{"formula": "4H-SiC", "sg": "P63mc", "case": "interstitial C, 4H polytype, charge -1, spin 1/2, about Cs symmetry, nucleus: C with 1 C at 1.43 Å and 2 Si at 1.78 Å, with the most spin", "xc": "HSE06", "¹³C Fermi contact term a [MHz]": 56.4, "axial component b of the carbon-13 hyperfine tensor (A∥ = a + 2b) [MHz]": 58.0, "atomic spin population (Voronoi partitioning) [electrons]": 0.603, "l = 0 projected spin population in the atom's PAW sphere [electrons]": 0.019, "integrated p spin density inside the atomic PAW sphere [electrons]": 0.319}
{"formula": "diamond (carbon)", "case": "substitutional fluorine atom, charge -2, spin 1/2, about Cs symmetry, nucleus: C with 4 C at 1.52 to 1.55 Å, 2.31 Å from the atom with the most spin", "xc": "r²SCAN on HSE06 geometries", "remark": "in a test radical the isotropic part was over 25% off the all-electron value", "¹³C Fermi contact term a [MHz]": 50.9, "axial component b of the carbon-13 hyperfine tensor (A∥ = a + 2b) [MHz]": 4.46}